triclinic ZnIn<sub>2</sub>Te<sub>2</sub>S<sub>2</sub> (P1)
functional: r2SCAN+rVV10
u<sub>rms</sub>(Te) along a at 298 K: 0.121 Å
rms displacement of Te along the b axis at 298 K: 0.110 Å
square root of the c-axis mean-square displacement (MSD) of Te at 298 K: 0.112 Å
u<sub>rms</sub>(S) along a at 298 K: 0.115 Å
rms displacement of S along the b axis at 298 K: 0.118 Å
square root of the c-axis mean-square displacement (MSD) of S at 298 K: 0.111 Å

tetragonal Ag<sub>5</sub>CuF<sub>8</sub> (I-4)
functional: r²SCAN
square root of the c-axis mean-square displacement (MSD) of Ag at 298 K: 0.179 Å
square root of the mean-square displacement (MSD) of Ag along an axis normal to c at 298 K: 0.138 Å
square root of the c-axis mean-square displacement (MSD) of Cu at 298 K: 0.157 Å
square root of the mean-square displacement (MSD) of Cu along an axis normal to c at 298 K: 0.113 Å
square root of the c-axis mean-square displacement (MSD) of F at 298 K: 0.205 Å
square root of the mean-square displacement (MSD) of F along an axis normal to c at 298 K: 0.139 Å

YScSi2O7 (C2)
functional: r²SCAN
u<sub>rms</sub>(Y) along a at 298 K: 0.064 Å
rms displacement of Y along the b axis at 298 K: 0.064 Å
square root of the c-axis mean-square displacement (MSD) of Y at 298 K: 0.083 Å
u<sub>rms</sub>(Sc) along a at 298 K: 0.061 Å
rms displacement of Sc along the b axis at 298 K: 0.064 Å
square root of the c-axis mean-square displacement (MSD) of Sc at 298 K: 0.068 Å

monoclinic Pr<sub>3</sub>AsS<sub>5</sub>Cl<sub>2</sub> (Cc)
functional: r²SCAN
u<sub>rms</sub>(Pr) along a at 298 K: 0.099 Å
rms displacement of Pr along the b axis at 298 K: 0.095 Å
square root of the c-axis mean-square displacement (MSD) of Pr at 298 K: 0.091 Å
u<sub>rms</sub>(As) along a at 298 K: 0.101 Å
rms displacement of As along the b axis at 298 K: 0.094 Å
square root of the c-axis mean-square displacement (MSD) of As at 298 K: 0.094 Å

monoclinic Eu(CH<sub>3</sub>ON)<sub>2</sub>(HCO<sub>2</sub>)<sub>3</sub> (C2)
functional: r²SCAN
u<sub>rms</sub>(Eu) along a at 298 K: 0.086 Å
rms displacement of Eu along the b axis at 298 K: 0.106 Å
square root of the c-axis mean-square displacement (MSD) of Eu at 298 K: 0.101 Å
u<sub>rms</sub>(C) along a at 298 K: 0.160 Å
rms displacement of C along the b axis at 298 K: 0.159 Å
square root of the c-axis mean-square displacement (MSD) of C at 298 K: 0.146 Å

orthorhombic MgHg<sub>2</sub>Te<sub>3</sub> (Cmc2<sub>1</sub>)
functional: r2SCAN+rVV10
u<sub>rms</sub>(Mg) along a at 298 K: 0.156 Å
rms displacement of Mg along the b axis at 298 K: 0.155 Å
square root of the c-axis mean-square displacement (MSD) of Mg at 298 K: 0.153 Å
u<sub>rms</sub>(Hg) along a at 298 K: 0.201 Å
rms displacement of Hg along the b axis at 298 K: 0.205 Å
square root of the c-axis mean-square displacement (MSD) of Hg at 298 K: 0.203 Å

tetragonal AgCuVO<sub>4</sub> (I-4)
functional: r²SCAN
square root of the c-axis mean-square displacement (MSD) of O at 298 K: 0.154 Å
square root of the mean-square displacement (MSD) of O along an axis normal to c at 298 K: 0.109 Å

triclinic BaAg<sub>2</sub>SiSeS<sub>3</sub> (P1)
functional: r²SCAN
u<sub>rms</sub>(S) along a at 298 K: 0.110 Å
rms displacement of S along the b axis at 298 K: 0.115 Å
square root of the c-axis mean-square displacement (MSD) of S at 298 K: 0.112 Å

CuMoTeO6 (P21212)
functional: r2SCAN+rVV10
u<sub>rms</sub>(Te) along a at 298 K: 0.075 Å
rms displacement of Te along the b axis at 298 K: 0.075 Å
square root of the c-axis mean-square displacement (MSD) of Te at 298 K: 0.077 Å
u<sub>rms</sub>(O) along a at 298 K: 0.103 Å
rms displacement of O along the b axis at 298 K: 0.100 Å
square root of the c-axis mean-square displacement (MSD) of O at 298 K: 0.112 Å

Rb3UF7 (Cm, #8)
functional: r2SCAN+U
u<sub>rms</sub>(F) along a at 298 K: 0.159 Å
rms displacement of F along the b axis at 298 K: 0.176 Å
square root of the c-axis mean-square displacement (MSD) of F at 298 K: 0.171 Å

trigonal InGaSiF<sub>6</sub> (P3m1)
functional: r²SCAN
square root of the c-axis mean-square displacement (MSD) of In at 298 K: 0.227 Å
square root of the mean-square displacement (MSD) of In along an axis normal to c at 298 K: 0.281 Å
square root of the c-axis mean-square displacement (MSD) of Ga at 298 K: 0.238 Å
square root of the mean-square displacement (MSD) of Ga along an axis normal to c at 298 K: 0.266 Å
square root of the c-axis mean-square displacement (MSD) of Si at 298 K: 0.209 Å
square root of the mean-square displacement (MSD) of Si along an axis normal to c at 298 K: 0.158 Å

rhombohedral Na<sub>3</sub>MoO<sub>3</sub>F<sub>3</sub> (R3)
functional: r²SCAN
square root of the c-axis mean-square displacement (MSD) of Na at 298 K: 0.127 Å
square root of the mean-square displacement (MSD) of Na along an axis normal to c at 298 K: 0.114 Å
square root of the c-axis mean-square displacement (MSD) of Mo at 298 K: 0.086 Å
square root of the mean-square displacement (MSD) of Mo along an axis normal to c at 298 K: 0.085 Å
square root of the c-axis mean-square displacement (MSD) of O at 298 K: 0.124 Å
square root of the mean-square displacement (MSD) of O along an axis normal to c at 298 K: 0.112 Å